Calculated properties

Task: estimate the r²SCAN result for Tl₂Zn₃Se₄ [Ibam, #72].
Answer: shear modulus 12 GPa and Young's modulus 32 GPa

Task: estimate the r²SCAN result for GdIn₃Ga₈F₃₆ [P3, #143].
Answer: shear modulus 33 GPa and Young's modulus 77 GPa

Task: estimate the r²SCAN result for Ho₂MgRu₂Si₃ [Cmcm, #63].
Answer: shear modulus 58 GPa and Young's modulus 148 GPa

Q: What does r²SCAN give for AcCoAl [C2/m, #12]?
A: The shear modulus is 28 GPa and the Young's modulus is 71 GPa.